| compound | symmetry | case | method | remark | magnetic moment per atom [μ_B/atom] |
|---|---|---|---|---|---|
| rhombohedral Lu6IrO12 | R-3 | - | mBEEF | - | 0.16 |
| perovskite NaCoF3(100) surface | - | 5.6 Å film | PBEsol+U | not the ground state | 0.60 |
| CaMnCl6 | C2 | sheet, 1 layer | DFT-r2SCAN | - | 0.38 |
| monoclinic Nb2MnIr3 | P2/m | - | DFT-PBEsol | doubtful: it relaxed to a cell whose proportions differ from the given one's by over 8% | 0.14 |